Computed values

Formula	Symmetry	System	Method	Result
CdHgAsCl	P3m1	pressure: 1.5 GPa	DFT-LDA	density of states within about 0.2 eV of the Fermi level 0.179 states/eV per atom
Ti3MoN2	Imm2	-	DFT-LDA	density of states within about 0.2 eV of the Fermi level 0.673 states/eV per atom
BaCrSb2	I4/mmm	uniaxially strained by +1.6% along [001], zero transverse strain	GGA-PBEsol	density of states within about 0.2 eV of the Fermi level 0.727 states/eV per atom; largest spin moment on one atom 3.119 μB; energy relative to the unstrained cell 1.294 meV/atom; uniaxial stress, positive in tension 0.990 GPa
MgCdCu2O4	P4mm	pressure: 7.5 GPa	r2SCAN+rVV10	density of states within about 0.2 eV of the Fermi level 0.251 states/eV per atom
TaTi3Si3Ge	Pm	-	optB86b-vdW	density of states within about 0.2 eV of the Fermi level 0.472 states/eV per atom
LuNi5	P6/mmm	+3.38% shear strain between [0001] and [11-20]	GGA-PBE	density of states within about 0.2 eV of the Fermi level 1.023 states/eV per atom; spin polarisation near the Fermi level -32.87 %; largest spin moment on one atom 0.371 μB; energy relative to the unstrained cell 3.384 meV/atom; shear stress 2.392 GPa
FeB-type titanium monosilicide	Pnma	uniaxially strained by -1.6% along [010]	GGA-PBEsol	density of states within about 0.2 eV of the Fermi level 0.310 states/eV per atom; energy relative to the unstrained cell 2.902 meV/atom; uniaxial stress, positive in tension -3.548 GPa
PbTi2NbO6	R32	-	GGA-PBE	density of states within about 0.2 eV of the Fermi level 0.516 states/eV per atom; spin polarisation near the Fermi level 28.27 %; largest spin moment on one atom 0.262 μB
TaWCr2P4	Amm2	pressure: 6 GPa	DFT-LDA	density of states within about 0.2 eV of the Fermi level 0.434 states/eV per atom
NiTa2	Fm-3m	-	r²SCAN	density of states within about 0.2 eV of the Fermi level 1.226 states/eV per atom; mean Fermi velocity 3.189 10⁵ m/s
Hf2TaMoSi4	Pmm2	-	GGA-PBEsol	density of states within about 0.2 eV of the Fermi level 0.433 states/eV per atom
WHfS3Se	P3m1	-	r²SCAN	density of states within about 0.2 eV of the Fermi level 0.238 states/eV per atom
Mn2AsP2	P63/mmc	+1.5% biaxial strain in the (11-20) plane	optB88-vdW	density of states within about 0.2 eV of the Fermi level 0.724 states/eV per atom
Re3As2S3	P-62m	lattice fixed to that of Re3P2S3	GGA-PBE	density of states within about 0.2 eV of the Fermi level 0.637 states/eV per atom
NbZrSnO6	P3m1	-	MS2	density of states within about 0.2 eV of the Fermi level 0.288 states/eV per atom
AgNi3In2	P-6m2	-	r²SCAN	density of states within about 0.2 eV of the Fermi level 0.551 states/eV per atom